Simulation summary

LDA predicts that HfO2 in the polar orthorhombic Pca2_1 structure with Al replacing 6.25% and Sc replacing 6.25% of the cations, charge-balanced by vacancies on 3.12% of the O sites (zero stress, single Hf28Al2Sc2O62 SQS, homogeneous polarization switching via Pbcm, O ions crossing the cation planes) (remark: the same calculation in r2SCAN+rVV10 missed its lab check; real films switch at far lower fields) has an E_c,int from the path's maximum slope, forward direction of 17.2 MV/cm and an intrinsic E_c from the steepest slope of the path (backward) of 16.1 MV/cm. optB86b-vdW on r2SCAN geometries predicts that vacancy-mediated copper diffusion in V2AlC (space group P63/mmc) (substitutional on the Al site, paired with V_Al) (remark: not checked against measurements; activation energies built on it missed their lab check) has an in-plane migration barrier, (001) plane of 0.79 eV and a highest saddle-point energy for solute jumps, relative to the most stable solute–vacancy pair of 0.76 eV. LAK on r2SCAN geometries predicts that an O atom (bonded to 2 Ga and 1 Zn; 3.85 Å from the defect) at an O vacancy holding two H (charge 0; as two H on metals; the missing O was bonded to 3 Ga; nearest metals Ga at 1.9 Å, Ga at 2.0 Å, Ga at 2.4 Å, Ga at 3.3 Å and Ga at 3.4 Å) in amorphous Ga-Zn-O with Ga:Zn = 2:1 (remark: such values missed their lab check; a learned potential made the glass) has a ¹⁷O quadrupolar coupling constant C_Q of 4.09 MHz. LAK on r2SCAN geometries gives a Ga atom (bonded to 4 O; 3.88 Å from the defect) at an O vacancy holding one H (charge +1; as H on metal; the missing O was bonded to 2 In, 1 Ga and 1 Zn; nearest metals Ga at 1.8 Å, Zn at 2.0 Å, In at 2.5 Å, In at 3.1 Å and In at 3.7 Å) in InGaZnO4 in a low-density amorphous state at 5.24 g/cm³ (remark: such values missed their lab check; a learned potential made the glass) a ⁷¹Ga QCC (C_Q) of 25.3 MHz. ωB97M-V//ωB97X-D3(BJ) gives the gas-phase dissociative electron attachment e⁻ + Ir(Me-amd)(C2H4) → Ir(Me-amd)⁻ (rearranged) + C2H4 (Me-amd: N,N'-dimethylacetamidinato) (remark: not checked against measurements; includes a large, rough spin-orbit shift) a 0 K thermochemical threshold energy of 1.73 eV. detailed balance with unit sticking on rev-vdW-DF2 gives AlH2Cp adsorbed on Al/Rh-terminated RhAl(110) (remark: this method missed its lab check on binding energies; some starts fell apart, so it may be short-lived) a log10(k_des/s⁻¹) at 200 °C of -16.0, a log10(k_des/s⁻¹) at 300 °C of -9.9 and a log10(k_des/s⁻¹) at 400 °C of -5.6. PBEsol predicts that the band of the Si-H stretch of SiH bonded to three Si (2 modes per cell) at the reacting site after the step SiH3Cl(g) → SiH3* + Cl* (at two bonded surface atoms (bare Si and bare Si)) on otherwise H-saturated Si(110) surface (A_cell = 1.3 nm²) (remark: not checked against measurements; the product may have lower forms; rough, from few k-points) has an IR intensity per cell summed over both in-plane directions of 130 km/mol. PBE0-D3(BJ)//ωB97X-D3(BJ) predicts that gaseous SiH(NH2)3 (name: triaminosilane) (remark: not checked against measurements) has a vertical ionization potential of 8.99 eV and a first adiabatic ionization energy of 8.49 eV. r2SCAN predicts that an O atom (bonded to 1 In and 2 Ga; 3.08 Å from the defect) at an O vacancy holding one H (charge +1; as H on metal; the missing O was bonded to 2 In and 1 Ga; nearest metals In at 2.1 Å, In at 2.1 Å, Ga at 2.8 Å, Zn at 3.7 Å and Ga at 3.9 Å) in a-In–Ga–Zn–O with cation ratio In:Ga:Zn = 2:1:1 (remark: not checked against measurements; a learned potential made the glass; includes a lasting rearrangement of the glass; without the cell's charged background, about 0.2 eV higher per unit of positive charge; with the core hole its sign may differ) has an O 1s XPS binding energy shift (initial-state approximation) referenced to the mean of all O sites in the defect-free film of -0.12 eV and an O 1s binding energy shift in the initial-state approximation, relative to the same atom without the defect of 0.21 eV. r2SCAN-D4//PBE0-D3(BJ) predicts that the gas-phase reaction AlMe2(NEtMe) → AlMe(NEtMe) + Me (remark: not checked against measurements) has a bond dissociation energy at 298 K (as an enthalpy) of 321.9 kJ mol⁻¹. HSE06 gives wurtzite Al0.75Sc0.25N with Gd on 2.08% of the cation sites (stress-free, one quasi-random Al35Sc12GdN48 cell, single domain) (remark: the same calculation in r2SCAN+rVV10 missed its lab check) a 33 component of the piezoelectric strain tensor d of 15.0 pm/V, a 31 component of the piezoelectric strain tensor d of -5.6 pm/V, a 15 component of the piezoelectric strain tensor d of -2.8 pm/V and a d33,f (clamped film, along c) of 9.08 pm/V. r2SCAN+rVV10//rev-vdW-DF2 gives SiHCl3 adspecies on the Si termination of tetragonal MoSi2(112) (remark: the same calculation in rev-vdW-DF2 missed its lab check on binding energies) a Gibbs free energy change on adsorption (harmonic) at 200 °C and 10 Pa of 0.78 eV, a Gibbs free energy change on adsorption (harmonic) at 300 °C and 10 Pa of 1.01 eV and a Gibbs free energy change on adsorption (harmonic) at 400 °C and 10 Pa of 1.24 eV. transition-state theory with Eckart tunneling on PW6B95-D3(BJ)//ωB97X-D3(BJ) gives the gas-phase silylation Ti(N(CH3)2)4 + Si2H6 → Ti(N(CH3)2)3(SiH3) + SiH3N(CH3)2 (remark: not checked against measurements; part of the path wasn't followed, so the barrier may be higher) a log10(k_∞/cm³ molecule⁻¹ s⁻¹) at 100 °C of -26.2, a log10(k_∞/cm³ molecule⁻¹ s⁻¹) at 200 °C of -24.1, a log10(k_∞/cm³ molecule⁻¹ s⁻¹) at 300 °C of -22.7 and a log10(k_∞/cm³ molecule⁻¹ s⁻¹) at 400 °C of -21.7. HSE06 ΔSCF on r2SCAN+rVV10 geometries predicts that an N atom (in C4H15HfN4; bonded to 2 C and Hf; one of 2 alike) of the adsorbed product of the step N-Hf(NMe2)3* + N2H4 → N-Hf(NMe2)2(NHNH2)* + HNMe2 (earlier: Hf(NMe2)4 binds at N-H and loses NMe2 as HNMe2) on β-Si3N4(0001) surface with 6.0 NH2 and 6.0 NH groups per nm² (at a coverage of 0.67/nm²) (remark: not checked against measurements; the product may have lower forms) has a N 1s BE shift from N attached to 2 C and one Hf in TDMAHf vapor of -1.77 eV. ωB97X-D3(BJ) predicts that gaseous PhNMe2⁺ (doublet, cation of: N,N-dimethylaniline) has a Hirshfeld spin population on the N atom of 0.35, a spin population (Hirshfeld) on the C atom with no C–H bond of 0.04, a lowest integrated Hirshfeld spin density on a single CH group of -0.05 and a maximum Hirshfeld α − β electron population of any one CH group of 0.26. r2SCAN predicts that Cu_Al–V_Al defect complex in CuAl (space group C2/m) (beta = 125°) (remark: this method missed its lab check on diffusion in compounds; its lowest form is Cu vacancy plus 2 × Cu on Al's site) has an E_f,eff (300 °C, stoichiometric composition) of 1.35 eV. transition-state theory on PBE0-D3(BJ)//ωB97M-V gives the gas-phase reaction RhF3 + NH3 → RhF2(NH2) + HF (remark: not checked against measurements; the saddle lies below the separated products; a ground state's spin is unsure; the reactants first form a complex; the barrier from the reactants' complex may be much higher; at the collision or kT/h limit) a log10 k_eff (s⁻¹) per molecule at 100 Pa co-reactant pressure and 400 °C of 6.9. ωB97M-V//PBE0-D3(BJ) predicts that the gas-phase reaction Si(CH3)3(N(C(CH3)(NCH(CH3)2))(CH(CH3)2)) → Si(CH3)3(N(C(CH3)(N))(CH(CH3)2)) + CH3CHCH3 (remark: not checked against measurements) has an enthalpy of reaction at 298 K of 317.1 kJ mol⁻¹. r2SCAN+rVV10 gives monolayer MoS2 with an adsorbed Pt_6 cluster (lowest-energy structure lying parallel to the surface) a smallest Pt-Pt separation within the cluster of 2.54 Å, a shortest adsorbate–S(surface) distance of 2.20 Å, a Σq_Bader over the cluster atoms of 0.00 e, a Hirshfeld net spin population N↑ − N↓ of the cluster of 1.2 μB and a metal–support adhesion energy of the whole cluster, with the free cluster held in its adsorbed shape (positive if bound) of 4.89 eV. HSE06-D3(BJ)//r2SCAN+rVV10 predicts that the reaction Al(CH3)3(g) → Al(CH3)2* + CH3* (dissociative adsorption; Al(CH3)2 goes to the Ga rest atom and CH3 to the Ga adatom) at an adatom and the nearest rest atom (bare Ga and bare Ga) on GaN (0001) surface, 2×2, Ga adatoms, otherwise adsorbate-free (lateral cell area of 1.05 nm²) (remark: not checked against measurements) has an energy change on going from the separated reactants to the product of -2.33 eV. RPBE//rev-vdW-DF2 predicts that an adlayer of Cp on Si-terminated tetragonal WSi2(112) (lateral cell area: 1.66 nm²) (remark: not checked against measurements; the surface itself rearranges; at best metastable in rev-vdW-DF2; a forced packing, past saturation) has a mean reaction energy per adsorbate for forming the adlayer from CH4(g) and H2(g), at 5.4 nm⁻² of 7.53 eV. PBEsol + Landauer transport gives the Mn-doped Σ9 (114)[1-10] symmetric tilt grain boundary in fcc Cu (dopant on Cu site, 3.69 dopant atoms/nm²) (remark: the same calculation in r2SCAN missed its lab check on pure metals' clean boundaries; a lower structure may exist; what a magnetic solute adds depends strongly on the functional; may not be converged) a specific resistance for spin-up electrons of 0.293 fΩ m² and a RA_↓ of 0.690 fΩ m². LDA predicts that a (110) superlattice of perovskite SrTiO3 and CaHfO3 (1 and 1 cation planes in turn, stress-free, space group Ccc2, pseudocubic axes a ≤ b) (remark: the same calculation in r2SCAN+rVV10 missed its lab check; the cell is polar, so this may be a frozen ferroelectric's response; omits the quantum motion that keeps real SrTiO3 non-polar) has a wavenumber of the soft transverse optical phonon polarised along a of 88 cm^-1, a soft phonon frequency for polarization along b of 88 cm^-1, a soft TO mode frequency for E ∥ c of 128 cm^-1, a fraction of the a-axis ionic permittivity due to the soft mode of 0.11, a relative contribution of the soft mode to the lattice dielectric constant along b of 0.11 and a fraction of the c-axis ionic permittivity due to the soft mode of 0.12. RPBE gives the bcc Mo Σ13(510)[001] symmetric tilt GB with H solute (solute coverage 1.32 atoms/nm²) (remark: the same calculation in r2SCAN missed its lab check) an impurity segregation energy at its preferred segregation site, relative to its preferred site in bulk molybdenum (negative if bound) of -0.94 eV.